With the study of doping limits (r²SCAN, against HSE06's band edges), we obtain for MgCd$_{2}$O$_{3}$ (magnesium cadmium oxide) in No. 164 a p-type doping limit above the VBM of 0.76 eV and an n-type doping limit (E$_{CBM}$ − E$_{F}$) of -1.13 eV. Calculations on CuAl$_{5}$TeS$_{7}$ in No. 164 with the study of doping limits (r²SCAN+rVV10, against HSE06's band edges) yield a p-type doping limit above the VBM of 1.06 eV, an n-type doping limit (E$_{CBM}$ − E$_{F}$) of 0.27 eV and a lower of the two doping limits, each measured into the gap from its band edge of 0.27 eV. Calculations on BaTbCuSeS$_{2}$ in No. 62 with the study of doping limits (r²SCAN, against HSE06's band edges) yield a p-type doping limit above the VBM of -0.24 eV and an n-type doping limit (E$_{CBM}$ − E$_{F}$) of 0.34 eV. Calculations on HfP$_{2}$S$_{6}$ in No. 84 with the study of doping limits (r²SCAN+rVV10, against HSE06's band edges) yield a p-type doping limit above the VBM of 0.03 eV. Calculations on Ba$_{3}$SnSi$_{3}$Se in No. 9 with the study of doping limits (r²SCAN+rVV10, against HSE06's band edges) yield a p-type doping limit above the VBM of -0.07 eV and an n-type doping limit (E$_{CBM}$ − E$_{F}$) of -0.50 eV. With the study of doping limits (r²SCAN, against HSE06's band edges), we obtain for CuSi2P3 in Cc a p-type doping limit above the VBM of -0.48 eV and an n-type doping limit (E$_{CBM}$ − E$_{F}$) of -0.36 eV. Calculations on SnSe2 in P63mc with the study of doping limits (r²SCAN+rVV10, against HSE06's band edges) yield a p-type doping limit above the VBM of 0.56 eV and an n-type doping limit (E$_{CBM}$ − E$_{F}$) of -0.76 eV. Calculations on MgIn$_{2}$SiN$_{4}$ in No. 31 with the study of doping limits (r²SCAN, against HSE06's band edges) yield a p-type doping limit above the VBM of 1.28 eV and an n-type doping limit (E$_{CBM}$ − E$_{F}$) of -0.42 eV.